First-principles data

Crystal	Symmetry	Functional	Remark	ω_max(Γ) [cm⁻¹]
NiSiS	Pca2₁	r2SCAN	without LO-TO splitting	456